First-principles data

Cu2As (P4/nmm, tetragonal); rMS-RPBEl; mean density of states in a window of roughly ±0.2 eV centred on E_F 0.323 states/eV per atom
Sn2O (P-3m1, trigonal); LDA; mean density of states in a window of roughly ±0.2 eV centred on E_F 0.436 states/eV per atom; mean carrier speed at the Fermi energy 9.063 10⁵ m/s
Sc2CS (R-3m, rhombohedral), on the lattice of Sc2NS; HSE06; mean density of states in a window of roughly ±0.2 eV centred on E_F 0.025 states/eV per atom
HfZr3C2N2 (Pmmm, orthorhombic); r²SCAN; mean density of states in a window of roughly ±0.2 eV centred on E_F 0.228 states/eV per atom
MgTiGa2 (P4/mmm, tetragonal), +1.6% uniaxial strain along [001]; r²SCAN; mean density of states in a window of roughly ±0.2 eV centred on E_F 0.345 states/eV per atom; mean carrier speed at the Fermi energy 5.632 10⁵ m/s; strain energy 2.047 meV atom⁻¹; uniaxial tensile stress (negative in compression) 2.509 GPa
Rh3PtGa2 (P2/m), +2% biaxial strain in the (001) plane; HSE06; mean density of states in a window of roughly ±0.2 eV centred on E_F 0.496 states/eV per atom; strain energy 12.42 meV atom⁻¹; average of the two in-plane principal stresses (tension taken as positive) 6.543 GPa
Au2CrO2 (P-3m1, trigonal); GGA-PBEsol (remark: doubtful); mean density of states in a window of roughly ±0.2 eV centred on E_F 0.500 states/eV per atom
Hg3Sn2Se4Te (R3m, rhombohedral); r²SCAN+rVV10 (remark: doubtful); mean density of states in a window of roughly ±0.2 eV centred on E_F 0.331 states/eV per atom
TaRhNiCu (I-4m2); r²SCAN-L; mean density of states in a window of roughly ±0.2 eV centred on E_F 0.469 states/eV per atom; mean carrier speed at the Fermi energy 4.556 10⁵ m/s
Hf3NbC2N2 (P4mm); BEEF-vdW; mean density of states in a window of roughly ±0.2 eV centred on E_F 0.271 states/eV per atom
W2V2Si3Ge (Pm), on the lattice of W2Ti2Si3Ge; HISS; mean density of states in a window of roughly ±0.2 eV centred on E_F 0.448 states/eV per atom
Zr2C (P-31m); GGA-PBEsol; mean density of states in a window of roughly ±0.2 eV centred on E_F 0.995 states/eV per atom
YLaIrZn (F-43m); GGA-PBEsol; mean density of states in a window of roughly ±0.2 eV centred on E_F 0.553 states/eV per atom; mean carrier speed at the Fermi energy 5.513 10⁵ m/s; isotropic shear modulus μ (Hill approximation) 27.28 GPa; isotropic Young's modulus in the Voigt–Reuss–Hill (VRH) scheme 74.46 GPa; C11 131.4 GPa; C12 71.80 GPa
Ga3NAs2 (P3m1, trigonal), at 3 GPa; GGA-PBEsol; mean density of states in a window of roughly ±0.2 eV centred on E_F 0.093 states/eV per atom; Drude ħω_p (rms average over x, y and z) 1.694 eV; unscreened plasma energy in the basal plane 1.880 eV; c-axis Drude plasma frequency 1.244 eV; ρ × λ (directional average) 82.04 10⁻¹⁶ Ω m²; ρλ figure of merit for basal-plane transport 68.12 10⁻¹⁶ Ω m²
V2Ni (Fmmm, orthorhombic), +1% biaxial strain in the (010) plane; HSE06; mean density of states in a window of roughly ±0.2 eV centred on E_F 0.692 states/eV per atom; mean carrier speed at the Fermi energy 4.461 10⁵ m/s; strain energy 2.472 meV atom⁻¹; average of the two in-plane principal stresses (tension taken as positive) 3.207 GPa
BaCaCdAg (Amm2); vdW-DF2; mean density of states in a window of roughly ±0.2 eV centred on E_F 0.797 states/eV per atom; mean carrier speed at the Fermi energy 3.756 10⁵ m/s
Co2PdSn4 (R-3m, rhombohedral), +0.75% biaxial strain in the (0001) plane; r²SCAN; mean density of states in a window of roughly ±0.2 eV centred on E_F 0.589 states/eV per atom; strain energy 1.262 meV atom⁻¹; average of the two in-plane principal stresses (tension taken as positive) 1.393 GPa
ReGe (P2_13, cubic); HSE06; mean density of states in a window of roughly ±0.2 eV centred on E_F 0.495 states/eV per atom
Nb4Ni (Fmmm, orthorhombic); AM05; mean density of states in a window of roughly ±0.2 eV centred on E_F 1.015 states/eV per atom
IrAl4 (R-3m, rhombohedral); HISS; mean density of states in a window of roughly ±0.2 eV centred on E_F 0.326 states/eV per atom
Au3AsTe4 (I-42m); LDA; mean density of states in a window of roughly ±0.2 eV centred on E_F 0.469 states/eV per atom
Nb4WC2N3 (P-6m2, hexagonal); mBEEF; mean density of states in a window of roughly ±0.2 eV centred on E_F 0.340 states/eV per atom
MgTaCu2 (P4/mmm, tetragonal), on the lattice of MgTaRu2; WC; mean density of states in a window of roughly ±0.2 eV centred on E_F 0.554 states/eV per atom; mean carrier speed at the Fermi energy 4.536 10⁵ m/s
Zr3CuZn2 (P4/mmm, tetragonal); GGA-PBEsol; mean density of states in a window of roughly ±0.2 eV centred on E_F 0.815 states/eV per atom; isotropic shear modulus μ (Hill approximation) 30.93 GPa; isotropic Young's modulus in the Voigt–Reuss–Hill (VRH) scheme 85.48 GPa; C11 141.5 GPa; C12 106.7 GPa; C13 113.3 GPa